| formula | system | theory | remark | ¹⁷O quadrupolar coupling constant C_Q [MHz] |
|---|---|---|---|---|
| melt-quenched amorphous InGaZnO4 (quench rate 270 K/ps) | O atom (bonded to 1 In, 1 Ga and 1 Zn at 2.01 to 2.12 Å), melt-quench model no. 3, without defects | r2SCAN with semicore states | such values missed their lab check; a learned potential made the glass | 3.09 |